Calculated properties

| compound | symmetry | theory | remark | result |
|---|---|---|---|---|
| In2Cu3Sn2 | C2/m, No. 12 | LDA (VWN) | - | density of states N(E) averaged over approximately E_F ± 0.2 eV 0.407 states/eV per atom |
| TiMoCSi | R3m, No. 160 | PBEsol | - | density of states N(E) averaged over approximately E_F ± 0.2 eV 0.779 states/eV per atom; average electron speed at the Fermi level 3.569 10⁵ m/s |
| ScInGa2Se6 | P-3m1, No. 164 | revTPSS | doubtful | density of states N(E) averaged over approximately E_F ± 0.2 eV 0.303 states/eV per atom |
| HfCoGa5 | P4/mmm, No. 123 | WC | - | density of states N(E) averaged over approximately E_F ± 0.2 eV 0.374 states/eV per atom |